At the r2SCAN+rVV10 level, the band of the umbrella of CH3 bonded to Si (3 modes per cell) at the reacting site after the step O-H* + SiMe3(NMe2) → O-SiMe3* + HNMe2 on (2×1)-reconstructed Ge(100) surface with each dimer capped by one OH and one H and all OH on the same side of the row (slab model with a cell area of 1.3 nm²) (remark: not checked against measurements; the product may have lower forms) shows an IR band intensity per simulation cell (electric field along the surface normal) of 20 km/mol.